r2SCAN + harmonic transition-state theory gives F migration by the interstitial mechanism in Re [P63/mmc] (in the slowest direction, within the (001) plane) (remark: not checked against measurements; most of the impurity would be trapped at vacancies, so a measured diffusivity would be lower; reaching this path from the most stable site may cost more) a log10 of the diffusion coefficient in m²/s at 100 °C of -27.0, a log10 of the diffusion coefficient in m²/s at 400 °C of -17.8, a log10 of the diffusion coefficient in m²/s at 800 °C of -13.5, a diffusion activation energy Q (from the slope of the Arrhenius plot at 400 °C) of 1.54 eV and a common logarithm of the diffusion frequency factor D₀ in m²/s at 400 °C of -6.2.

RPBE + harmonic transition-state theory on rescaled r2SCAN geometries and vibrations predicts that interstitial fluorine diffusion in tetragonal WSi2 [I4/mmm, no. 139] (along [001], the slowest diffusion direction) (remark: not checked against measurements; most of the impurity would be trapped at vacancies, so a measured diffusivity would be lower) has a log10 of the diffusion coefficient in m²/s at 100 °C of -12.4, a log10 of the diffusion coefficient in m²/s at 400 °C of -9.8, a log10 of the diffusion coefficient in m²/s at 800 °C of -8.7, a diffusion activation energy Q (from the slope of the Arrhenius plot at 400 °C) of 0.42 eV and a common logarithm of the diffusion frequency factor D₀ in m²/s at 400 °C of -6.7.